formula & space group & system & method & remark & direct MPE hole capture cross section at 300 K (initial charge 0) [cm²] \\
\hline
monoclinic HfO2 & P21/c & Fe on Hf's site, net spin 5 μB at charge +1 and 4 μB at charge 0 & HISS + one-dimensional multiphonon theory with HSE06 coupling & the spin is unsure; a lower electronic state was found; the host also self-traps holes; near or past the s-wave limit, so it only shows fast capture; such values missed their lab check badly, and real capture can be far faster & 3.9e-14 \\